Computed values

As1 La6 P2 Sb3 (C2/m, No. 12) by DFT (PBEsol) => formation enthalpy -1.38 eV per atom
Li3 O4 Rh1 (Cmmm, No. 65) by PBEsol+SOC => maximum local spin moment 0.934 μB, max. abs. orbital moment on a single atom 0.022 μB
MgCd2SSe2 (Cmc21) by vdW-DF2 => m_h* (harmonic average over directions) 0.345 m₀
Zr3CuAu2Ga3Sn3 (P-1) by PET-MAD-S 1.6 (machine-learned potential) => V/N 18.7 Å^3/atom